Simulation summary

NiPt$_{4}$Fe$_{4}$ [I4/mmm, no. 139] by DFT (PBEsol) -> net magnetic moment μ 1.5 μ_B/atom
tetragonal strontium hafnium oxide [I4/mcm, no. 140] by DFT (PBEsol) -> average volume per atom 13 Å³/atom